{"compound": "Ba6Mg23", "space_group": "Fm-3m", "method": "DFT-PBEsol", "shear modulus [GPa]": 16, "Young's modulus [GPa]": 40}
{"compound": "AgAl4O7", "space_group": "C2/m", "method": "DFT-r2SCAN", "shear modulus [GPa]": 83, "Young's modulus [GPa]": 214}
{"compound": "Ru3Pt", "space_group": "R-3m", "system": "no spin", "method": "DFT-r2SCAN", "shear modulus [GPa]": 144, "Young's modulus [GPa]": 374}
{"compound": "Tc3NiPd2", "space_group": "P2_1/m", "method": "DFT-r2SCAN", "shear modulus [GPa]": 105, "Young's modulus [GPa]": 276}
{"compound": "Ta2WCo2Au2", "space_group": "I4/mmm", "method": "DFT-r2SCAN", "shear modulus [GPa]": 57, "Young's modulus [GPa]": 155}
{"compound": "Cu2TeS3", "space_group": "Cc", "method": "r²SCAN+rVV10", "shear modulus [GPa]": 23, "Young's modulus [GPa]": 60}
{"compound": "BeCN2", "space_group": "Cmc21", "method": "DFT-r2SCAN", "shear modulus [GPa]": 100, "Young's modulus [GPa]": 256}
{"compound": "Pd3As4P2", "space_group": "Pca2_1", "method": "DFT-r2SCAN", "shear modulus [GPa]": 54, "Young's modulus [GPa]": 140}